DFT results

DFT (r2SCAN) predicts that MnNi₄Ga₃ [No. 166] has a ΔHf of -0.37 eV atom⁻¹.
rev-vdW-DF2 gives ZnAs₂Cl₂ [No. 10] a ΔHf of -0.73 eV atom⁻¹.